* InLi2 [No. 63]: r2SCAN room-temperature resistivity 15.0 μΩ·cm
* FeCoAl12 [Amm2]: r2SCAN room-temperature resistivity 35.0 μΩ·cm